DFT results

1. Rb3Mn2GeBr9 (space group P-3m1): HSE06 hybrid DFT theoretical minimum vertical gap between the valence and conduction bands 3.55 eV
2. La3RhPd (space group P-1): r2SCAN meta-GGA product of resistivity and electron mean free path along the least favourable axis 30.1 ×10⁻¹⁶ Ω m²
3. GeS (space group Amm2): r2SCAN+rVV10 Ge 4s orbital occupancy per atom 1.8, DOS-weighted average of E − EF over occupied Ge 4s states -7.42 eV, Ge 4p orbital occupancy per atom 2.0, S 3p orbital occupancy per atom 4.4, DOS-weighted average of E − EF over occupied S 3p states -3.95 eV
4. BaTi4Se8 (space group R-3m): r2SCAN with spin–orbit coupling anisotropy constant K -0.075 MJ/m³, MCA energy -0.041 meV per magnetic atom, μ₀M_spin 0.06 T